DFT results

Within PBE+D3(BJ), WHfS2Te2 (space group P-6m2) is found to have a length of lattice vector a of 3.265 angstrom and a unit-cell parameter c of 13.83 angstrom. A (11$\bar{2}$0)-oriented surface of rhombohedral InGaAsSb (space group R3m, no. 160) (slab thickness = 8.8 Å) was studied in HSE06 hybrid DFT, where its CBM depth below vacuum equals 3.73 eV. Within DFT (PBE), neutral V$_{\mathrm{Ge}}$ (3-fold site) in trigonal SnSi$_4$C$_3$Ge$_2$ (space group P3m1, no. 156) (30-site supercell) is found to have an electronic density of states near the Fermi level (within about 0.4 eV) of 0.148 states/eV per atom. trigonal GeSi$_4$C (space group P3m1, no. 156) was studied in DFT (PBE) (remark: doubtful: it includes the strain energy of another functional's geometry), where its ΔH$_f$ equals 0.37 eV per atom. Neutral V$_{\mathrm{C}}$ (site 2 of 3) in monoclinic Hf$_3$Nb$_2$C$_5$ (space group C2/m, no. 12) (30-site supercell) was studied in r2SCAN meta-GGA, where its average outward relaxation of the first-neighbor shell around the defect equals 0.091 angstrom and its displacement d$_{max}$ of the most displaced host atom equals 0.091 angstrom. A neutral Al vacancy in Sc2InAlN4 (space group P3m1) (32-atom cell) was studied in DFT (PBEsol), where its average outward relaxation of the first-neighbor shell around the defect equals 0.264 angstrom and its displacement d$_{max}$ of the most displaced host atom equals 0.346 angstrom. Within r2SCAN meta-GGA, Nb4CN4 (space group I4/m) is found to have a calculated bandgap of 0.00 eV. A (010)-oriented surface of monoclinic ordered NiGe$_{0.5}$Si$_{0.5}$ (space group P2$_1$/m, no. 11) (slab thickness = 5.1 Å) was studied in DFT (PBE), where its surface formation energy equals 1.55 J/m2.